DFT results

## SiGe model cluster Si(GeH<sub>3</sub>)(OH)<sub>2</sub>-GeH<sub>3</sub> at the first transition state of its silicon–germanium bond cleavage by HF in aqueous medium, 2 further explicit waters, etchant at 1 mol/L, associative path; at this point: Si-F forms and 2 H transfers
ωB97M-V/SMD//B3LYP-D4 results
Si-Ge Wiberg bond order (bond to the leaving group): 0.90
intrinsic atomic orbital charge on the central Si: 1.21 e
intrinsic atomic orbital charge on the leaving Ge: 0.15 e
Si-F Wiberg bond order (forming bond): 0.34

## monoclinic ZrO2 [P21/c], Au on Zr's site, net spin 1 μB at charge +2 and 0 μB at charge +1, in a metastable form at charge +1
r2SCAN meta-GGA results
remark: one charge would lose its carrier to a band; such values missed their lab check
effective phonon energy (charge +2, along the +2/+1 configuration coordinate): 28 meV
relaxation energy (charge +1, from the geometry of charge +2): 0.90 eV
Huang Rhys factor (charge +1, from the geometry of charge +2): 20
effective phonon energy (charge +1, along the +2/+1 configuration coordinate): 37 meV
emission width at 0 K (electron capture at charge +2): 0.54 eV

## the aqueous oxidation of the Si-Ge bond of SiF3-Ge(SiH3)3 (a cluster model of SiGe) by peracetic acid, 3 further explicit waters, etchant at 1 mol/L, an alternative to the lowest path found, multistep oxidation
ωB97M-V/C-PCM//B3LYP-D4 results
remark: this method missed its lab check; ωB97M-V's barriers for Ge and SiGe are far above those from measured etch rates
Gibbs energy barrier at 25 °C (largest rise from the reactants or any minimum reached first): 59.0 kJ/mol

## fcc Cu Σ27 (115)[1-10] STGB with Ni, solute coverage of 1.0 nm⁻²
r2SCAN meta-GGA results
remark: this method missed its lab check; may depend on the cell's size; the solute's site lies off the boundary plane
segregation energy from its most stable site in bulk Cu (negative if bound) (most stable site): -0.03 eV